DFT results

formula	theory	d-band center of surface-layer Nb relative to the Fermi level [eV]
(110) surface of Nb	r2SCAN+rVV10	0.98